Simulation summary

| formula | symmetry | method | remark | enthalpy of formation [eV per atom] |
|---|---|---|---|---|
| CuPt-ordered InAs0.5Sb0.5 | - | PBEsol | - | -0.11 |
| BaAg2SnSe4 | I222 | PW91 | doubtful: it includes the strain energy of another functional's geometry | -0.75 |
| C2 N3 Nb3 Ta2 | Amm2, #38 | LDA | - | -1.21 |
| ordered In0.25Ga0.25Al0.5P | P-4m2, #115 | PBE | - | -0.46 |
| RuCuAl4 | I422 | r2SCAN | doubtful: it includes the strain energy of another functional's geometry | -0.32 |
| Pd8In3Sn | P-6m2 | PBEsol | doubtful: it includes the strain energy of another functional's geometry | -0.49 |
| Cd1 Pb6 Se7 | R-3m, #166 | r2SCAN | doubtful: it includes the strain energy of another functional's geometry | -0.67 |
| Cu2 Li1 Zn1 | P4/mmm, #123 | optB86b-vdW | - | -0.10 |
| ordered WGe0.5Si1.5 | Amm2, #38 | BLYP | - | 0.14 |
| Ge1 O4 Zr1 | P4/nbm, #125 | LDA | doubtful: it includes the strain energy of another functional's geometry | -2.97 |
| Hg1 S2 Sn1 | P4mm, #99 | rev-vdW-DF2 | - | -0.18 |
| Cu3 Gd1 S3 | R-3, #148 | PBE+U | - | -1.06 |